intermetallic Ti2Ir in I4/mcm, No. 140 / DFT-r2SCAN / volume: 17.0 Å³ per atom
Sc4SbTe3S in Cm, No. 8 / DFT-HSE06 / density of states within about 0.2 eV of the Fermi level: 0.240 states/eV per atom
intermetallic Cu3AgZn in C2/c, No. 15 / DFT-r2SCAN / density: 9.254 g/cm³ / mean distance to the nearest neighbour: 2.582 Å / lattice constant a: 4.544 Å / lattice constant b: 13.31 Å / lattice constant c: 4.554 Å / β of the conventional cell: 108.4 °
niobium telluride (Nb5Te4) in I4/m, No. 87, +0.5% biaxial strain parallel to (001) / SOGGA11 / calculated band gap: 0.00 eV
In7P2As3Sb2 in R3m, No. 160 / DFT-r2SCAN / lattice constant a: 4.368 Å / lattice constant c: 75.11 Å / density: 5.356 g/cm³ / mean distance to the nearest neighbour: 2.636 Å
Ru21B6Sn2 in Fm-3m, No. 225 / MACE-MPA-0 (machine-learned potential) / formation energy: -0.06 eV per atom
C50H60N4S2 in P-1, at 2 GPa / HSE06+D3(BJ) (remark: doubtful: the cell isn't fully relaxed) / calculated band gap: 1.21 eV
cesium tantalum chloride (CsTaCl6) in F-43m, No. 216 / DFT-PBEsol / lowest optical phonon at the zone centre (negative if imaginary): 32.74 cm⁻¹ / mean electronic relative permittivity: 2.858 / long-wavelength refractive index (mean over directions): 1.691 / birefringence (extraordinary less ordinary index): 0.000
calcium cadmium oxide (Ca3CdO) in Pm-3m, No. 221 / DFT-PBEsol / density of states within about 0.2 eV of the Fermi level: 0.624 states/eV per atom / elastic constant C44: 43.72 GPa
intermetallic Li3MgV2Pd18 in I4mm, No. 107 / r²SCAN+rVV10 / density of states within about 0.4 eV of the Fermi level: 0.904 states/eV per atom / spin polarisation near the Fermi level: 20.85 % / largest spin moment on one atom: 1.695 μB
intermetallic RbNa2Bi in Fm-3m, No. 225 / WC / shear modulus (Hill average): 11.50 GPa / Young's modulus (Hill average): 28.07 GPa / elastic constant C11: 29.32 GPa / elastic constant C12: 10.45 GPa / elastic constant C44: 13.12 GPa / Poisson's ratio (Hill average): 0.221
IrSnS4 in P2/m / DFT (LDA) / density of states within about 0.2 eV of the Fermi level: 0.471 states/eV per atom
intermetallic WCrNi6 in Pmm2, No. 25 / SevenNet-0 (machine-learned potential) / volume: 11.5 Å³ per atom
intermetallic HfCrRuAl in F-43m, No. 216, biaxially strained by +2.4% in the (111) plane, cell otherwise fixed / SevenNet-0 (machine-learned potential) / energy relative to the unstrained cell: 20.38 meV/atom / mean in-plane stress, positive in tension: 8.485 GPa
As2TeSeBr2 in Cm, No. 8 / DFT (LDA) / density of states within about 0.4 eV of the Fermi level: 0.226 states/eV per atom
intermetallic YPd2Al3 in P6/mmm, No. 191 / DFT-HSE06 / formation energy: -1.00 eV per atom